| Crystal | Space group | System | Theory | Remark | Minimum optical phonon frequency ω_min at the Γ point (imaginary modes negative) [1/cm] |
|---|---|---|---|---|---|
| CdHg3S3Se | Amm2 | - | DFT (PBE) | - | 22.06 |
| wurtzite InN | P63mc | external pressure of 4.5 GPa | PBE+D3(BJ) | - | 79.51 |
| ZrSi5C6 | P3m1 | - | PET-OMAD-S (machine-learned potential) | - | -80.72 |
| CaPb2TeO6 | Fm-3m | - | SevenNet-l3i5 (machine-learned potential) | - | -183.8 |
| ScTaO4 | P21 | - | MACE-MPA-0 (machine-learned potential) | - | 105.3 |
| CrAl2N3 | Pmmn | - | MACE-MPA-0 (machine-learned potential) | not the ground state | 110.4 |
| Au2BaSnO4 | P-3m1 | - | MACE-MPA-0 (machine-learned potential) | - | 29.78 |
| cinnabar-type HgO | - | +1.5% equibiaxial strain in (0001) | DFT-LDA | - | 37.55 |